Calculated properties

collision-limit rate theory on r²SCAN-D4//ωB97X-D3(BJ) run on gas-phase ligand exchange via proton transfer ScCl3 + (CH3)3CNH2 → Sc((CH3)3CNH)Cl2 + HCl (remark: the same calculation in ωB97M-V missed its lab check on rates; no saddle was found, and the real rate may be far lower; the pair may be trapped as a complex) finished: log10 rate constant (upper bound, cm3 molecule-1 s-1, 100 °C, high-P limit) = -22.9, log10 rate constant (upper bound, cm3 molecule-1 s-1, 200 °C, high-P limit) = -20.3, log10 rate constant (upper bound, cm3 molecule-1 s-1, 300 °C, high-P limit) = -18.6, log10 rate constant (upper bound, cm3 molecule-1 s-1, 400 °C, high-P limit) = -17.4
r²SCAN+rVV10 run on amorphous Al2O3 with 7.2×10¹⁴ OH/cm², reaction O-H* + MoCl5 → O-MoCl4* + HCl at a full inhibitor layer of butylsilane (bound by SiH3(nBu) + H* → SiC4H11* + H2; 2.7 per nm²), surface cell area 1.11 nm² (remark: an unconfirmed saddle; one patch of a glass that a learned potential made; the slab has a lower form) finished: d(H–Cl) of the reacting pair at the TS = 1.47 Å, d(Mo–O) of the reacting pair at the TS = 2.03 Å, d(O–H) of the reacting pair at the TS = 1.34 Å, d(Mo–Cl) of the reacting pair at the TS = 2.63 Å
rev-vdW-DF2 run on CHC* dissociation to C2* + H* at the (110) surface of tungsten finished: r(C···H) of the scissile bond in the transition structure = 1.61 Å, modulus of the imaginary harmonic frequency of the transition structure on a rigid slab = 1038 1/cm, net Bader charge on the adsorbate in the activated complex = -1.59 e, change in forward activation energy on including zero-point energy = -0.15 eV
LAK + Landauer transport run on C at the Σ = 9 (114)[1-10] symmetric tilt grain boundary in fcc Cu, interstitial dopant, areal concentration 0.92×10¹⁸ m⁻² (remark: the same calculation in r2SCAN missed its lab check on pure metals' clean boundaries; a lower structure may exist; may not be converged) finished: additional specific resistance due to the solute = 0.114 fΩ m², AR = 0.236 fΩ m², ⟨R⟩, average electron reflection probability = 21.1 %, Landauer conductance per unit cross-sectional area = 0.8912 ×10¹⁵ S/m²
r²SCAN+rVV10//rev-vdW-DF2 run on reaction TaF5(g) + H2(g) + NH3(g) → TaN(s) + 5 HF(g) (remark: this method missed its lab check, putting depositions too far uphill) finished: reaction energy without zero-point or thermal corrections = 3.77 eV, ΔG_rxn (200 °C, each gas at 1 bar) = 2.64 eV, ΔG_rxn (300 °C, each gas at 1 bar) = 2.40 eV, ΔG_rxn (400 °C, each gas at 1 bar) = 2.16 eV
B2GP-PLYP-D3(BJ)//ωB97X-D3(BJ) run on reaction NbCl5(NH3)(g) → NbCl4(NH3)(g) + Cl(g) (remark: not checked against measurements) finished: bond dissociation energy at 0 K = 3.09 eV
rev-vdW-DF2 run on Pd on Pt's site in free-standing monolayer 1T-PtS2 (remark: not checked against measurements) finished: formation energy when neutral (from fcc Pd and fcc Pt) = 0.52 eV
PBEsol on rescaled r²SCAN geometries run on cubic IrAl [Pm-3m, No. 221], S at a vacancy trap on the Ir sublattice, S with 8 Al and 1 Ir neighbors (remark: not checked against measurements; the real crystal is probably full of vacancies, unlike this ideal one; the small cell strains the interstitial, raising its energy) finished: ZPE-uncorrected E_bind(S_i–vacancy) with attraction taken as positive = 3.70 eV, S–vacancy binding energy (relative to interstitial S, positive for attraction, with r2SCAN ZPE correction) = 3.74 eV